First-principles data

PBE+U predicts that MnFeV3O10 (space group C2/m) has a volume of 12.3 Å³/atom. PET-MAD-S 1.6+D3(BJ) (machine-learned potential) predicts that CaAgTeI (space group No. 166) has an elastic tensor component C44 of 7.56 GPa and a ν_VRH of 0.310.